CaMg14CrO16 (Pmmm)
functional: r²SCAN+U
CBM effective mass: 0.66 m₀

La2ZnSi (Fm-3m)
functional: DFT-r2SCAN
La 5d partial density of states at the Fermi level per eV per La atom: 0.68
La 4f partial density of states at the Fermi level per eV per La atom: 0.13
Zn 3d partial density of states at the Fermi level per eV per Zn atom: 0.004
Si 3p partial density of states at the Fermi level per eV per Si atom: 0.19

Cu2 La8 Rh1 (C2/m)
functional: DFT-r2SCAN
number of 3d electrons per copper atom in filled states: 9.6
normalized first moment of the occupied Cu 3d projected density of states about E_F: -3.18 eV

Cl6 Sn1 Ti1 Tl1 (C2/c)
functional: r²SCAN+U+rVV10
Ti–Cl nearest-neighbor distance: 2.38 Å
Sn–Cl nearest-neighbor distance: 2.67 Å
Tl–Cl nearest-neighbor distance: 3.12 Å

MgAu5Al (P4/mmm)
functional: DFT-r2SCAN
atomic volume: 18 A^3/atom

Ni5 Sn2 Sr1 (Immm)
functional: DFT-r2SCAN
atomic volume: 17 A^3/atom

Pr2 Re3 Si5 (P4/mnc)
functional: DFT-r2SCAN
Re–Si nearest-neighbor distance: 2.46 Å
Pr–Si nearest-neighbor distance: 2.91 Å

Co1 Ir2 Rh2 (Immm)
functional: DFT-r2SCAN
Fermi-level density of states: 1.10 per eV per atom

C3 N4 Zr8 (C2/m)
functional: DFT-r2SCAN
elastic stiffness constant C44: 153 GPa
elastic stiffness constant C55: 151 GPa
elastic stiffness constant C66: 147 GPa
elastic stiffness constant C15: 1.3 GPa
elastic stiffness constant C25: -0.3 GPa
elastic stiffness constant C35: 1.2 GPa

La5 Sr1 (P4/mmm)
functional: DFT-r2SCAN
remark: metallic, and in good metals electrons carry most of the heat
B/G ratio: 1.36
v_l: 2.73 km/s
shear-wave speed c_s: 1.66 km/s
Debye-averaged speed of sound: 1.84 km/s
Debye temperature: 158 K
minimum lattice thermal conductivity: 0.28 W/(m K)

C1 Pd1 Zr2 (Cmcm)
functional: DFT-r2SCAN
L*: 74
CIELAB red-green coordinate a*: 6
b* value: 3
CIELAB chroma: 7

Ba2 Se4 Ti1 (P21/m)
functional: r²SCAN+rVV10
atomic volume: 31 A^3/atom